According to r²SCAN+rVV10, ZrSiO₄(110) grown on Cu₃AsS₄(110) has an ideal work of separation (W_sep) of 0.412 J/m^2, a closest atomic contact across the interface of 2.04 angstrom and an interface dipole of 0.152 eV. According to r²SCAN+rVV10, Pnma Mg2SiO4(100) on I41/amd HfSiO4(110) has an ideal work of separation (W_sep) of 0.710 J/m^2, a closest atomic contact across the interface of 1.98 angstrom and an interface dipole of -0.165 eV. At the r²SCAN+rVV10 level, Ti₂AlC(0001) grown on PtTe₂(0001) shows an ideal work of separation (W_sep) of 2.53 J/m^2, a closest atomic contact across the interface of 2.63 angstrom and a Φ(Ti₂AlC) − Φ(PtTe₂) of 0.340 eV. At the r²SCAN+rVV10 level, Fe(111) grown on Ir(111) shows an ideal work of separation (W_sep) of 4.73 J/m^2, a closest atomic contact across the interface of 2.37 angstrom and a Φ(Fe) − Φ(Ir) of -1.70 eV. At the r²SCAN+rVV10 level, FePd(100) grown on Cu(100), fit 2 shows an ideal work of separation (W_sep) of 3.26 J/m^2, a closest atomic contact across the interface of 2.36 angstrom and a Φ(FePd) − Φ(Cu) of -0.225 eV. At the r²SCAN+rVV10 level, Fd-3m ZrMo2(111) on C2/c Nb2O5(100) (remark: this method failed a lab check: work of separation) shows an ideal work of separation (W_sep) of 3.90 J/m^2. According to r²SCAN+rVV10, BaS(100) grown on Cs₂S(001) has an ideal work of separation (W_sep) of 0.411 J/m^2, a closest atomic contact across the interface of 3.18 angstrom and an interface dipole of 1.03 eV. According to r²SCAN+rVV10, Cu₂ZnSiS₄(010) grown on InS(010) has an ideal work of separation (W_sep) of 0.338 J/m^2, a closest atomic contact across the interface of 2.25 angstrom and an interface dipole of -0.725 eV. According to r²SCAN+rVV10, Al(100) grown on Sc₅Si₃(101̄0) has an ideal work of separation (W_sep) of 2.60 J/m^2, a closest atomic contact across the interface of 2.50 angstrom and a Φ(Al) − Φ(Sc₅Si₃) of 1.06 eV. At the r²SCAN+rVV10 level, NdB₆(111) grown on WC(112̄0) shows an ideal work of separation (W_sep) of 3.38 J/m^2, a closest atomic contact across the interface of 1.65 angstrom and a Φ(NdB₆) − Φ(WC) of -0.635 eV. At the r²SCAN+rVV10 level, Pm-3m PrCd(100) on P4/nmm WO3(001) (remark: this method failed a lab check: work of separation) shows an ideal work of separation (W_sep) of 3.91 J/m^2. According to r²SCAN+rVV10, CaTe(100) grown on InTaO₄(010) has an ideal work of separation (W_sep) of 0.753 J/m^2, a closest atomic contact across the interface of 2.38 angstrom and an interface dipole of 0.0302 eV. At the r²SCAN+rVV10 level, Cmcm HfSi2(021) on Fddd TiSi2(010), fit 3 shows an ideal work of separation (W_sep) of 2.53 J/m^2, a closest atomic contact across the interface of 2.34 angstrom and a Φ(HfSi₂) − Φ(TiSi₂) of 0.566 eV. According to r²SCAN+rVV10, P6222 NbSi2(10-11) on P6/mmm TiB2(10-11) has an ideal work of separation (W_sep) of 3.13 J/m^2, a closest atomic contact across the interface of 2.02 angstrom and a Φ(NbSi₂) − Φ(TiB₂) of -0.0558 eV. At the r²SCAN+rVV10 level, AgInTe₂(001) grown on FeF₂(001) shows an ideal work of separation (W_sep) of 0.396 J/m^2, a closest atomic contact across the interface of 2.45 angstrom and an interface dipole of 0.937 eV. At the r²SCAN+rVV10 level, MoP(101̄0) grown on δ-NbN(100) shows an ideal work of separation (W_sep) of 3.27 J/m^2, a closest atomic contact across the interface of 2.50 angstrom and a Φ(MoP) − Φ(NbN) of 2.11 eV. According to r²SCAN+rVV10, Pcca BiGaO3(001) on Pm-3m LaAlO3(100) has an ideal work of separation (W_sep) of 1.70 J/m^2, a closest atomic contact across the interface of 1.94 angstrom and an interface dipole of 1.52 eV. According to r²SCAN+rVV10, ScVO₄(101) grown on CuInSe₂(103) has an ideal work of separation (W_sep) of 0.763 J/m^2, a closest atomic contact across the interface of 2.24 angstrom and an interface dipole of -1.54 eV. According to r²SCAN+rVV10, P-3m1 HfS2(0001) on Pnnm FeP2(010) has an ideal work of separation (W_sep) of 0.302 J/m^2, a closest atomic contact across the interface of 2.16 angstrom and an interface dipole of 0.0608 eV. According to r²SCAN+rVV10, Sb₂Se₃(101) grown on RbLuSe₂(101̄1) has an ideal work of separation (W_sep) of 0.526 J/m^2, a closest atomic contact across the interface of 2.71 angstrom and an interface dipole of 1.24 eV. At the r²SCAN+rVV10 level, R-3c LaAlO3(11-20) on I-42d CuInS2(110), fit 2 shows an ideal work of separation (W_sep) of 1.37 J/m^2, a closest atomic contact across the interface of 2.19 angstrom and an interface dipole of -0.965 eV. According to r²SCAN+rVV10, Cs₂S₃(110) grown on CuGaSe₂(101) has an ideal work of separation (W_sep) of 0.390 J/m^2, a closest atomic contact across the interface of 2.22 angstrom and an interface dipole of -1.33 eV. At the r²SCAN+rVV10 level, Pt(110) grown on YbIn(110), fit 2 shows an ideal work of separation (W_sep) of 4.45 J/m^2, a closest atomic contact across the interface of 2.68 angstrom and a Φ(Pt) − Φ(YbIn) of 1.97 eV. At the r²SCAN+rVV10 level, P42/mnm CrO2(100) on Fm-3m MgO(100) (remark: this method failed a lab check: work of separation) shows an ideal work of separation (W_sep) of 0.924 J/m^2. At the r²SCAN+rVV10 level, FeGa₃(001) grown on cubic CdS(110), fit 2 shows an ideal work of separation (W_sep) of 0.994 J/m^2, a closest atomic contact across the interface of 2.22 angstrom and an interface dipole of -0.441 eV. At the r²SCAN+rVV10 level, CdZnTe₂(100) [zincblende (110)] grown on InSb(110) shows an ideal work of separation (W_sep) of 0.935 J/m^2, a closest atomic contact across the interface of 2.62 angstrom and an interface dipole of 0.182 eV. According to r²SCAN+rVV10, tetragonal HfO₂(100) grown on Ge(111), fit 3 has an ideal work of separation (W_sep) of 1.22 J/m^2, a closest atomic contact across the interface of 1.81 angstrom and an interface dipole of -1.61 eV. According to r²SCAN+rVV10, SrMg₂As₂(0001) grown on Si(110), fit 2 has an ideal work of separation (W_sep) of 1.00 J/m^2, a closest atomic contact across the interface of 2.51 angstrom and an interface dipole of -1.94 eV. At the r²SCAN+rVV10 level, TiAl(101) grown on AlTaO₄(010) (remark: this method failed a lab check: work of separation) shows an ideal work of separation (W_sep) of 1.72 J/m^2. At the r²SCAN+rVV10 level, YZn(111) grown on Fe₃C(010) shows an ideal work of separation (W_sep) of 3.53 J/m^2, a closest atomic contact across the interface of 2.43 angstrom and a Φ(YZn) − Φ(Fe₃C) of -0.727 eV. At the r²SCAN+rVV10 level, Ni₂Si(100) grown on Sb₂Se₃(101) (remark: this method failed a lab check: work of separation) shows an ideal work of separation (W_sep) of 1.77 J/m^2. According to r²SCAN+rVV10, Sn(110) grown on VN(100) has an ideal work of separation (W_sep) of 0.952 J/m^2, a closest atomic contact across the interface of 2.62 angstrom and a Φ(Sn) − Φ(VN) of 0.811 eV.